Calculated properties

## Si(OEt)4 adsorbed on W(110), with half a layer of O in threefold hollows (2×1), coverage 0.88 per nm², intact
rev-vdW-DF2 results
minimum O-W distance between adsorbate O and surface W: 2.60 Å